DFT results

* TiC (100) covered by monoclinic HfZrO4 (001): r²SCAN+rVV10 (remark: an idealized interface; this method failed its lab check) inverse interface capacitance with frozen ions 1.3 m²/F, added equivalent oxide thickness with frozen ions 0.5 Å
* Cu (110) covered by La2SiO5 (100): r²SCAN+rVV10 (remark: an idealized interface; this method failed its lab check) inverse interface capacitance with frozen ions -0.1 m²/F, added equivalent oxide thickness with frozen ions 0.0 Å
* tetragonal MoO2 (001) covered by SiC2N4 (100) (distorted by relaxation): r²SCAN+rVV10 (remark: carriers leaked into the film; an idealized interface; this method failed its lab check) inverse interface capacitance with frozen ions -4.0 m²/F, added equivalent oxide thickness with frozen ions -1.4 Å
* TiN (100) covered by MgO (100): r²SCAN+rVV10 (remark: an idealized interface; this method failed its lab check) inverse interface capacitance with frozen ions 1.7 m²/F, added equivalent oxide thickness with frozen ions 0.6 Å
* Cu (110) covered by Si2CN4 (100): r²SCAN+rVV10 (remark: an idealized interface; this method failed its lab check) inverse interface capacitance with frozen ions -2.8 m²/F, added equivalent oxide thickness with frozen ions -1.0 Å
* Si (001) covered by a-SiO2, slab 1 of 3: r²SCAN+rVV10 (remark: an idealized interface; not checked against measurements) inverse interface capacitance with frozen ions 5.8 m²/F, added equivalent oxide thickness with frozen ions 2.0 Å
* Pt (100) covered by TiO2 (112) [I4_1/amd]: r²SCAN+rVV10 (remark: an idealized interface; this method failed its lab check) inverse interface capacitance with frozen ions 0.0 m²/F, added equivalent oxide thickness with frozen ions 0.0 Å
* F-43m BN(110) on Im-3m W(110): r²SCAN+rVV10 (remark: an idealized interface; this method failed its lab check) inverse interface capacitance with frozen ions -1.3 m²/F, added equivalent oxide thickness with frozen ions -0.4 Å
* TiN (100) covered by SiO2 (001) [P4_12_12]: r²SCAN+rVV10 (remark: an idealized interface; this method failed its lab check) inverse interface capacitance with frozen ions 3.9 m²/F, added equivalent oxide thickness with frozen ions 1.3 Å
* Ta (100) covered by t-ZrO2 (001): r²SCAN+rVV10 (remark: an idealized interface; this method failed its lab check) inverse interface capacitance with frozen ions -2.3 m²/F, added equivalent oxide thickness with frozen ions -0.8 Å
* I-42m Zr3GeO8(103) on P63/mmc Co(10-11): r²SCAN+rVV10 (remark: an idealized interface; this method failed its lab check) inverse interface capacitance with frozen ions -0.3 m²/F, added equivalent oxide thickness with frozen ions -0.1 Å
* Rh (110) covered by La2Zr2O7 (110): r²SCAN+rVV10 (remark: an idealized interface; this method failed its lab check) inverse interface capacitance with frozen ions 3.8 m²/F, added equivalent oxide thickness with frozen ions 1.3 Å
* TiAl (101) covered by YScO3 (110): r²SCAN+rVV10 (remark: an idealized interface; this method failed its lab check) inverse interface capacitance with frozen ions -1.4 m²/F, added equivalent oxide thickness with frozen ions -0.5 Å
* TiN (100) covered by Ca(OH)2 (0001): r²SCAN+rVV10 (remark: an idealized interface; this method failed its lab check) inverse interface capacitance with frozen ions 1.4 m²/F, added equivalent oxide thickness with frozen ions 0.5 Å
* hexagonal Co (10-11) covered by Si2CN4 (100), which rearranged: r²SCAN+rVV10 (remark: an idealized interface; this method failed its lab check) inverse interface capacitance with frozen ions -3.3 m²/F, added equivalent oxide thickness with frozen ions -1.1 Å
* TaC (100) covered by Si2N2O (110): r²SCAN+rVV10 (remark: an idealized interface; this method failed its lab check) inverse interface capacitance with frozen ions -1.6 m²/F, added equivalent oxide thickness with frozen ions -0.6 Å